Task: estimate the TASK result for an As dangling bond (backed by one As, one Ga and one In) with Se in place of the As near the interface of Al2O3 on As-terminated In0.5Ga0.5As(001) (1.3 Å into the In0.5Ga0.5As from interface 2, the lower As-terminated (001) face of In0.5Ga0.5As against Al2O3) (remark: one site in one model; shallow levels aren't counted).
Answer: stable charge with the Fermi level at the VBM of In0.5Ga0.5As 0.00 e and stable charge with the Fermi level at the CBM of In0.5Ga0.5As -2 e